[r²SCAN+rVV10//rev-vdW-DF2] adsorbed RhCl3 on RhAl(110) (mixed Al/Rh termination, H precoverage 11.9 nm⁻²), cell cross-section 1.01 nm^2 (remark: the same calculation in rev-vdW-DF2 missed its lab check on clean surfaces; it may split as it lands; an adsorbed state may be short-lived): change in adsorption energy from the clean surface (positive if weaker) = 0.26 eV
[B3LYP-D4/C-PCM] the aqueous cleavage of the Si-Ge bond of Si(GeH3)(SiH3)(OH)-GeH3 (a cluster model of SiGe) by OH⁻, 3 further explicit waters, etchant at 1 mol/L, associative path (remark: this method missed its lab check; ωB97M-V's barriers for Ge and SiGe are far above those from measured etch rates): Gibbs energy rise at 25 °C (between the two points that set ωB97M-V's barrier) = 70.2 kJ/mol
[transition-state theory with Eckart tunneling on PW6B95-D3(BJ)//ωB97X-D3(BJ)] the gas-phase ligand exchange HfH(CH3O)3 + SiH4 → HfH2(CH3O)2 + SiH3OCH3 (remark: not checked against measurements): log10 of the rate constant in cm³ molecule⁻¹ s⁻¹ (100 °C, high-pressure limit) = -22.0, log10 of the rate constant in cm³ molecule⁻¹ s⁻¹ (200 °C, high-pressure limit) = -19.2, log10 of the rate constant in cm³ molecule⁻¹ s⁻¹ (300 °C, high-pressure limit) = -18.0, log10 of the rate constant in cm³ molecule⁻¹ s⁻¹ (400 °C, high-pressure limit) = -17.2
[DFT (r2SCAN)] amorphous In-Ga-O with In:Ga = 3:1, In atom (neighbours O at 2.08, 2.13, 2.17, 2.19, 2.42 and 2.44 Å; nearest metal In at 3.27 Å; 2.18 Å from the defect) at an O vacancy (charge +2; the missing O was bonded to 4 In; nearest metals In at 2.1 Å, In at 2.2 Å, In at 2.4 Å, In at 2.6 Å and In at 3.5 Å) (remark: not checked against measurements; a learned potential made the glass; the structure isn't a minimum in HSE06; without the cell's charged background, about 0.2 eV higher per unit of positive charge; with the core hole its sign may differ): initial-state In 1s binding-energy shift (relative to its element's mean in the defect-free film) = 0.39 eV, initial-state In 1s binding-energy shift (relative to the same atom without the defect) = 0.30 eV